Computed values

[HSE] O on Te's site beside O on Te's site in the same plane in free-standing monolayer 2H-MoTe2 (remark: may be a broken-symmetry spin state; such sites, shapes and spins missed their lab check): total magnetic moment (spin only) in charge state -1 = 1 μ_B
[binary-encounter-Bethe (BEB) theory on G0W0 levels//ωB97X-D3(BJ)] gaseous Te(NEt2)(OH), name: (diethylamido)(hydroxo)tellurium (remark: this method missed its lab check): maximum total EI cross section = 21.7 Å²
[HSE] β-Si3N4 (P63/m), Sr on Si's site (remark: this charge state isn't settled): r_min(Sr–N), charge state q = 0 = 2.34 angstrom, Δr(Sr) from the lattice site, q = 0 = 2.32 angstrom
[r2SCAN+rVV10] hafnium adatom on platinum (100): nearest-neighbour distance to Pt at the saddle point for the most facile hop = 2.35 angstrom, vertical distance above the clean surface's outermost atom at the saddle of the minimum-barrier hop = 1.75 angstrom, Bader charge at the transition state of the lowest-barrier hop = 1.60 e, absolute Hirshfeld spin moment of the adatom at the saddle point of the easiest hop = 0.00 μ_B